HSE06 on r²SCAN geometries gives a Ga atom (bonded to 4 O; 3.24 Å from the defect) at interstitial H (charge +1; as a hydroxyl; nearest metals Ga at 2.4 Å, Ga at 2.5 Å, Ga at 3.2 Å, Ga at 3.2 Å and In at 3.5 Å) in amorphous In-Ga-Zn oxide (In:Ga:Zn = 2:3:1) (remark: such values missed their lab check; a learned potential made the glass; includes a lasting rearrangement of the glass) a ⁷¹Ga quadrupole coupling C_Q (eQV_zz/h) of 22.7 MHz. HSE06 on r²SCAN geometries gives a Ga atom (bonded to 5 O; 3.90 Å from the defect) at an O vacancy (charge +2; the missing O was bonded to 3 Ga; nearest metals Ga at 2.7 Å, Ga at 2.7 Å, Ga at 3.3 Å, Zn at 3.3 Å and Ga at 3.3 Å) in a-Ga-Zn-O (cation ratio Ga:Zn = 2:1) (remark: such values missed their lab check; a learned potential made the glass) a ⁷¹Ga quadrupole coupling C_Q (eQV_zz/h) of 4.6 MHz. HSE06 on r²SCAN geometries predicts that a Ga atom (bonded to 4 O; 3.99 Å from the defect) at interstitial H (charge -1; as a hydroxyl; nearest metals Zn at 2.5 Å, Zn at 2.5 Å, In at 2.7 Å, Ga at 2.7 Å and Zn at 3.2 Å) in amorphous In-Ga-Zn-O (In:Ga:Zn = 2:1:3) (remark: such values missed their lab check; a learned potential made the glass; it may ionize in a larger cell; metals trap two of the electrons, and in HSE06 such forms are almost never as stable as charge +1; the sign means little, as η is near 1) has a ⁷¹Ga quadrupole coupling C_Q (eQV_zz/h) of 12.9 MHz. HSE06 on r²SCAN geometries predicts that a Ga atom (with a share of the trapped electrons; neighbours O at 1.84, 1.89 and 2.00 Å; nearest metal Ga at 2.47 Å; 1.57 Å from the defect) at an O vacancy (charge 0; the missing O was bonded to 2 Ga; nearest metals Ga at 1.6 Å, Ga at 1.7 Å, Ga at 2.6 Å, In at 3.3 Å and In at 3.5 Å) in a-In-Ga-O (cation ratio In:Ga = 1:2) (remark: such values missed their lab check; a learned potential made the glass) has a ⁷¹Ga quadrupole coupling C_Q (eQV_zz/h) of 32.6 MHz and an electric field gradient asymmetry parameter of 0.56. LAK on r²SCAN geometries predicts that a Ga atom (bonded to 5 O; 3.76 Å from the defect) at an O vacancy holding one H (charge -1; as H on metal; the missing O was bonded to 3 Ga; nearest metals Ga at 1.7 Å, Ga at 1.8 Å, Ga at 2.2 Å, In at 3.2 Å and Ga at 3.4 Å) in amorphous In-Ga oxide (In:Ga = 1:5) (remark: such values missed their lab check; a learned potential made the glass; metals trap two of the electrons, and in HSE06 such forms are almost never as stable as charge +1) has a ⁷¹Ga quadrupole coupling C_Q (eQV_zz/h) of -19.1 MHz. LAK on r²SCAN geometries gives a Ga atom (bonded to 4 O; 2.69 Å from the defect) at an O vacancy holding two H (charge +2; as one H on metal and a hydroxyl; the missing O was bonded to 3 Ga; nearest metals Ga at 1.8 Å, Ga at 2.0 Å, Ga at 2.2 Å, Ga at 3.1 Å and Zn at 3.6 Å) in a-Ga-Zn-O (cation ratio Ga:Zn = 5:1) (remark: such values missed their lab check; a learned potential made the glass) a ⁷¹Ga quadrupole coupling C_Q (eQV_zz/h) of 10.0 MHz. LAK on r²SCAN geometries predicts that a Ga atom (neighbours O at 1.83, 1.85 and 1.85 Å; H at 1.58 Å; nearest metal Zn at 2.95 Å; 1.58 Å from the defect) at interstitial H (charge -1; as H on metal; nearest metals Ga at 1.6 Å, Ga at 2.0 Å, Ga at 2.9 Å, In at 3.0 Å and Zn at 3.3 Å) in amorphous In-Ga-Zn oxide (In:Ga:Zn = 1:3:6) (remark: such values missed their lab check; a learned potential made the glass; usually not the lowest form at this charge) has a ⁷¹Ga quadrupole coupling C_Q (eQV_zz/h) of -12.9 MHz and an electric field gradient asymmetry parameter of 0.80. r²SCAN with semicore states gives a Ga atom (bonded to 5 O at 1.88 to 2.08 Å) in amorphous Ga-Zn oxide (Ga:Zn = 1:1) (defect-free, quenched sample 6) (remark: such values missed their lab check; a learned potential made the glass) a ⁷¹Ga quadrupole coupling C_Q (eQV_zz/h) of -13.7 MHz. r²SCAN gives a Ga atom (bonded to 4 O; 3.95 Å from the defect) at an O vacancy (charge +2; the missing O was bonded to 4 Ga; nearest metals Ga at 2.1 Å, Ga at 2.2 Å, Ga at 2.3 Å, Ga at 2.5 Å and Ga at 3.4 Å) in amorphous Ga$_2$O$_3$ (remark: such values missed their lab check; a learned potential made the glass) a ⁷¹Ga quadrupole coupling C_Q (eQV_zz/h) of 8.6 MHz and an electric field gradient asymmetry parameter of 0.58. r²SCAN predicts that a Ga atom (bonded to 4 O; 3.35 Å from the defect) at an O vacancy (charge +2; the missing O was bonded to 2 Ga and 1 Zn; nearest metals Zn at 2.8 Å, Ga at 2.9 Å, Ga at 3.0 Å, Zn at 3.0 Å and Ga at 3.3 Å) in amorphous Ga-Zn oxide (Ga:Zn = 1:2) (remark: such values missed their lab check; a learned potential made the glass; includes a lasting rearrangement of the glass) has a ⁷¹Ga quadrupole coupling C_Q (eQV_zz/h) of 14.5 MHz and an electric field gradient asymmetry parameter of 0.25. LAK on r²SCAN geometries gives a Ga atom (bonded to 5 O; 3.89 Å from the defect) at an O vacancy holding one H (charge -1; as H on metal; the missing O was bonded to 1 In, 1 Ga and 1 Zn; nearest metals In at 1.9 Å, Ga at 2.0 Å, Zn at 2.4 Å, In at 2.5 Å and Ga at 3.0 Å) in amorphous In-Ga-Zn-O (In:Ga:Zn = 3:2:1) (remark: such values missed their lab check; a learned potential made the glass; it may ionize in a larger cell; metals trap two of the electrons, and in HSE06 such forms are almost never as stable as charge +1; includes a lasting rearrangement of the glass) a ⁷¹Ga quadrupole coupling C_Q (eQV_zz/h) of -22.4 MHz. r²SCAN predicts that a Ga atom (bonded to 4 O; 2.55 Å from the defect) at interstitial H (charge +1; as a hydroxyl; nearest metals In at 2.5 Å, Ga at 2.6 Å, In at 2.6 Å, Ga at 2.8 Å and In at 2.8 Å) in a-In-Ga-O (cation ratio In:Ga = 2:1) (remark: such values missed their lab check; a learned potential made the glass) has a ⁷¹Ga quadrupole coupling C_Q (eQV_zz/h) of 20.8 MHz and an electric field gradient asymmetry parameter of 0.45.